isolated Pt adatom at the A-type step (square microfacet) of Hf(0001) by transition-state theory on RPBE with PBEsol's prefactor (remark: the same calculation in r2SCAN+rVV10 missed its lab check on barriers; the slab's magnetism may be an artefact) → rate per path of descending the step by a hop (25 °C) 1.3e-07 s⁻¹, rate per path of descending the step by a hop (100 °C) 0.00096 s⁻¹, rate per path of descending the step by a hop (250 °C) 24 s⁻¹, rate per path of descending the step by a hop (400 °C) 6700 s⁻¹
isolated Ni adatom at the A-type step (square microfacet) of Ag(111) by transition-state theory on r²SCAN+rVV10 (remark: this method missed its lab check on barriers; functionals disagree on its spin) → rate per path of descending the step by a hop (25 °C) 21000 s⁻¹, rate per path of descending the step by a hop (100 °C) 860000 s⁻¹, rate per path of descending the step by a hop (250 °C) 6e+07 s⁻¹, rate per path of descending the step by a hop (400 °C) 6.3e+08 s⁻¹
isolated Mg adatom at the B-type step (triangular microfacet) on Ir(111) by transition-state theory on PBEsol with r²SCAN+rVV10's prefactor (remark: the same calculation in r2SCAN+rVV10 missed its lab check on barriers) → rate per path of descending the step by a hop (25 °C) 820000 s⁻¹, rate per path of descending the step by a hop (100 °C) 1.7e+07 s⁻¹, rate per path of descending the step by a hop (250 °C) 5.7e+08 s⁻¹, rate per path of descending the step by a hop (400 °C) 3.9e+09 s⁻¹
isolated Ru adatom at the A-type step (square microfacet) of Os(0001) by transition-state theory on PBEsol with r²SCAN+rVV10's prefactor (remark: the same calculation in r2SCAN+rVV10 missed its lab check on barriers) → rate per path of descending the step by a hop (25 °C) 2.8e-05 s⁻¹, rate per path of descending the step by a hop (100 °C) 0.080 s⁻¹, rate per path of descending the step by a hop (250 °C) 700 s⁻¹, rate per path of descending the step by a hop (400 °C) 110000 s⁻¹
single Ta adatom at a densely packed step edge of Rh(100) by transition-state theory on r²SCAN+rVV10 with PBEsol's prefactor (remark: this method missed its lab check on barriers; the program warned about an electronic state; the slab's magnetism may be an artefact) → rate per path of descending the step by a hop (25 °C) 4e-24 s⁻¹, rate per path of descending the step by a hop (100 °C) 5.9e-17 s⁻¹, rate per path of descending the step by a hop (250 °C) 8.9e-09 s⁻¹, rate per path of descending the step by a hop (400 °C) 0.00030 s⁻¹
single Zr adatom at a densely packed step edge of Nb(110) by transition-state theory on RPBE with PBEsol's prefactor (remark: the same calculation in r2SCAN+rVV10 missed its lab check on barriers; the slab's magnetism may be an artefact) → rate per path of descending the step by a hop (25 °C) 2.7e-10 s⁻¹, rate per path of descending the step by a hop (100 °C) 6.7e-06 s⁻¹, rate per path of descending the step by a hop (250 °C) 0.70 s⁻¹, rate per path of descending the step by a hop (400 °C) 420 s⁻¹